Crystal; Case; Functional; Remark; Energy relative to the wurtzite phase [meV per formula unit]
AlN, layered hexagonal, buckling suppressed by constraint, cation-site dopants Mg (25%) and Ta (12.5%); stress-free, one quasi-random Al30Mg12Ta6N48 cell; DFT-LDA; not checked against measurements; 15.6
ZB Al0.75Sc0.25N:Zn,O (2.08% of cations replaced by Zn, 2.08% of anions by O); stress-free, one quasi-random Al35Sc12ZnN47O cell; DFT-LDA; not checked against measurements; 95.1
zinc blende Al0.75Sc0.25N with Ge on 6.25% of the cation sites and compensating vacancies on 2.08% of the cation sites; stress-free, one quasi-random Al32Sc12Ge3N48 cell; HSE06 on r²SCAN+rVV10 geometries; not checked against measurements; 103.8
rock-salt AlN co-doped with 12.5 at.% Ca and 12.5 at.% Si (cation basis); stress-free, one quasi-random Al36Ca6Si6N48 cell; DFT-LDA; the same calculation in r2SCAN+rVV10 missed its lab check; 289.9
zincblende AlN with 25% In cation substitution; stress-free, one quasi-random Al36In12N48 cell; DFT (PBEsol); not checked against measurements; 31.5
Zr-doped rocksalt GaN with Zr on 12.5% of cation sites and charge-compensating cation vacancies on 4.17%; stress-free, one quasi-random Ga40Zr6N48 cell; DFT-LDA; the same calculation in r2SCAN+rVV10 missed its lab check; 556.3
zincblende Al0.83Sc0.17N with 50% Ga cation substitution; stress-free, one quasi-random Ga24Al16Sc8N48 cell; HSE06 on r²SCAN+rVV10 geometries; not checked against measurements; 51.8
Ca/O co-substituted B1-AlN (Ca on 4.17% of cation sites, O on 4.17% of anion sites); stress-free, one quasi-random Al46Ca2N46O2 cell; HSE06 on r²SCAN+rVV10 geometries; the same calculation in r2SCAN+rVV10 missed its lab check; 312.0